Computed values

Compound & Symmetry & Case & Method & Remark & Result \\
\hline
beta-Si3N4 & P6_3/m, No. 176 & vacancy-silicon pair (VN–SiN), charge +2, on the N site with 3 Si at 1.73 to 1.74 Å and the N site with 3 Si at 1.73 Å, atom: Si with 4 N at 1.68 to 1.94 Å, 2.6 Å from the defect & PBEsol ΔSCF on r²SCAN geometries & such values missed their lab check; the frozen core may make Si's shifts 10 to 20% too large & E_B(Si 2p) − E_B(Si 2p, perfect crystal) 1.27 eV \\
a Si dangling bond (backed by three O) with added F near the interface of SiO2 on Si0.75Ge0.25(110) strained to Si & - & 4.3 Å into the amorphous SiO2 from interface 2 & HSE06 & one site in one model; the site was built around H, so may be tight; a lower structure may be missing; not checked against measurements & binding energy with respect to atomic F (positive = exothermic binding), q = 0 → 0 6.91 eV; binding energy with respect to free atomic fluorine (positive if favorable) for a Fermi level at the Si0.75Ge0.25 valence band edge 6.34 eV; fluorine binding energy referenced to the isolated atom (Fermi energy at the center of the Si0.75Ge0.25 bandgap, positive if favorable) 6.79 eV; energy released on binding a free F atom with the Fermi level at the bottom of the Si0.75Ge0.25 conduction band 6.91 eV \\
F on O's site in amorphous InGaZnO4 & - & at an O site originally bonded to Ga at 1.86 Å, Zn at 1.97 Å, In at 2.21 Å, Fermi level at the conduction band minimum, against ½F2 and ½O2 & HISS & a learned potential made the glass; not checked against measurements; one site in one model; includes a lasting rearrangement of the glass & energy of formation for charge state -1 0.99 eV \\
the gas-phase dissociative electron attachment e⁻ + HiPr-fmd → CH3CHNCHNHCH(CH3)2 + CH3⁻ & - & parent molecule: N,N'-diisopropylformamidine & r²SCAN-D4//ωB97X-D3(BJ) & not checked against measurements & thermodynamic threshold (T = 0 K) 2.95 eV \\
amorphous In-Ga-Zn oxide (In:Ga:Zn = 4:2:3) & - & In atom (bonded to 4 O; 2.86 Å from the defect) at an O vacancy holding one H (charge -1; as H on metal; the missing O was bonded to 1 In, 1 Ga and 1 Zn; nearest metals Zn at 1.8 Å, In at 1.8 Å, In at 2.8 Å, In at 2.9 Å and Ga at 3.1 Å) & r²SCAN & such values missed their lab check, which had only other elements; a learned potential made the glass; metals trap two of the electrons, and in HSE06 such forms are almost never as stable as charge +1 & ¹¹⁵In quadrupolar coupling constant C_Q 304 MHz; EFG asymmetry parameter η 0.87 \\
ethylcyclopentadienyl (EtCp) adlayer on Ni(111) & - & surface cell area 1.32 nm² & rev-vdW-DF2 & a forced packing, past saturation & work function of the adsorbate-covered surface at 3.8 per nm² 3.80 eV; average net Bader charge on each adsorbate at 3.8 nm^-2 -0.38 e \\
ClF3 on TiN(111) terminated by a complete O layer in the following N positions, with H on one third of the O & - & coverage 1.08 per nm², reacted: split into Cl (on Ti), 2 × F (on Ti) and HF (with H from the surface, unbound), 3 Cl-F bonds opened & vdW-DF2 & not checked against measurements; an idealized termination & adsorption energy with surface reaction, referenced to the gas-phase molecule (exothermic negative) -11.03 eV \\
Si-O hydrolysis aided by F⁻ (aqueous, SiO2 modeled as the cluster Si(OH)3-OSiH3) & - & extra explicit waters: 3, etchant: 1 M, mechanism: associative & ωB97M-V/SMD//B3LYP-D4 & this method missed its lab check & gas-phase electronic energy component of the Gibbs free energy of activation at 25 °C -61.7 kJ/mol; continuum solvation component of the Gibbs free energy barrier at 25 °C 51.4 kJ/mol; ZPE contribution to ΔG‡ at 25 °C 16.1 kJ/mol; thermal enthalpy part of the Gibbs energy barrier at 25 °C -5.9 kJ/mol; −TΔS‡ at 25 °C 67.9 kJ/mol \\
gaseous B(CH2SiMe3)Cl2 & - & name: dichloro(trimethylsilylmethyl)borane & PBE0-D3(BJ)//ωB97X-D3(BJ) & not checked against measurements; the ion is at best metastable & electron affinity (adiabatic) 0.07 eV; E(neutral) − E(anion) at the anion's equilibrium geometry 1.20 eV \\
clean W(110) & - & (diisopropylamino)silane adsorbed on a full inhibitor layer of (dimethylamino)trimethylsilane (bound by SiMe3(NMe2) → SiC5H14N* + ½ H2; 2.0 per nm²), less one molecule per cell,, 1.48 nm² supercell & transition-state theory on r²SCAN+rVV10 & not checked against measurements; with estimated vibrations & activation energy of non-dissociative desorption at 250 °C (Arrhenius) 3.64 eV; log10 of the desorption prefactor of the molecularly adsorbed species in s⁻¹ at 250 °C 18.7; log10 k_des (k_des in s⁻¹) for desorption of the intact molecule at 150 °C -24.6; log10 k_des (k_des in s⁻¹) for desorption of the intact molecule at 250 °C -16.3; log10 k_des (k_des in s⁻¹) for desorption of the intact molecule at 350 °C -10.7 \\
gaseous ScCl3(CO) & - & name: carbonyltrichloroscandium & binary-encounter-Bethe (BEB) theory on Hartree-Fock orbitals with an ωB97M-V threshold & not checked against measurements; Hartree-Fock's electronic state may differ from DFT's & total electron ionization cross section at 12 eV 0.0694 Å²; total electron ionization cross section at 15 eV 1.60 Å²; total electron ionization cross section at 20 eV 5.02 Å²; total electron ionization cross section at 30 eV 9.70 Å²; total electron ionization cross section at 50 eV 13.6 Å²; total electron ionization cross section at 70 eV 14.4 Å² \\
reaction Ti(C2H5)CpCl2* + H* → TiCpCl2* + C2H6* on Al-terminated Al3Ti(110) & - & - & RPBE//rev-vdW-DF2 & this method puts whole depositions too far uphill; a bond is so stretched that an adsorbate may be little more than its pieces & ΔE_rxn (species adsorbed separately) -1.86 eV \\